Simulation summary

compound; space group; case; method; remark; net atomic charge of As from Bader analysis, defect charge state +3 [e]
MgZn3Se4; P-43m; interstitial As, an ordered alloy; r²SCAN; the guest may have taken a host atom's site; 0.60